crystal & symmetry & method & remark & result \\
\hline
Cu2ClF & P4/mmm & DFT-r2SCAN & doubtful & volume 13.9 Å³ per atom \\
monoclinic GeSi$_{2}$ & C2/m & DFT (LDA) & - & theoretical band gap 0.48 eV \\
H2Mg2SiO5 & Imm2 & DFT-PBEsol & - & mean electron effective mass 0.46 electron masses \\
trigonal Al$_{2}$InAs$_{2}$Sb & P3m1 & vdW-DF-cx & doubtful: the gap is so narrow that the bands may be inverted & hole mass (harmonic mean over directions) 0.108 m_e \\